Computed values

V2W2SSe7 (P3m1, #156) / PBE+D3(BJ) / volume: 19.2 Å3/atom